Simulation summary

bare InAs(110) surface, surface As atom (bonded to 3 In, and to Ti of the adsorbate; 0.4 Å below the adsorbate-free surface's top heavy atom) beside the adsorbed product of the step TiCl4 → TiCl3* + Cl*, at a coverage of 0.64/nm² / r2SCAN on r2SCAN+rVV10 geometries (remark: the product may have lower forms) / Bader effective charge of arsenic in the ground state: -0.89 e / net Bader charge of the core-ionized arsenic atom, core-hole charge included: -0.87 e